## BiGaO3 (space group R-3), N substituting for O, 1 in 24
r²SCAN+D4 results
energy of substitution: 4.7 eV

## monoclinic Mn₂Fe₄PdNi₅ (space group P2/m, No. 10), point defect Co_Mn, site fraction 1/4
DFT (r2SCAN) results
energy of substitution: 0.2 eV

## Sc2In3GaN6 (space group Cm), P substituting for N (site 6 of 6), 1 in 24
hybrid DFT (HSE06) results
remark: doubtful: it includes the strain energy of another functional's geometry
energy of substitution: 2.9 eV

## V10Si6C (space group P-31m), W substituting for V (site 3 of 3), 1 in 20
hybrid DFT (HSE06) results
energy of substitution: 0.8 eV